Computed values

When intermetallic Gd5Pt3 (P6_3/mcm) is calculated with r2SCAN, the plasma frequency is 2.22 eV, the root mean square (RMS) electron velocity on the Fermi surface is 2.40 ×10⁵ m/s, the bulk resistivity × electron mean free path is 27.5 ×10⁻¹⁶ Ω m², the min. plasma freq. is 2.00 eV, the highest plasma frequency ω_p in any direction is 2.60 eV and the product of resistivity and electron mean free path along the most favourable axis is 20.3 ×10⁻¹⁶ Ω m².

We ran r2SCAN+rVV10 on thallium indium uranium sulfide (Tl2InUS4) (P2/m) and found that its plasma frequency is 1.93 eV, its root mean square (RMS) electron velocity on the Fermi surface is 3.96 ×10⁵ m/s, its bulk resistivity × electron mean free path is 56.5 ×10⁻¹⁶ Ω m², its min. plasma freq. is 1.27 eV, its highest plasma frequency ω_p in any direction is 2.38 eV and its product of resistivity and electron mean free path along the most favourable axis is 35.5 ×10⁻¹⁶ Ω m².